* NbMoS3Se, sheet, +0.5% in-plane biaxial strain: LDA density of states within about 0.2 eV of the Fermi level 0.561 states/eV per atom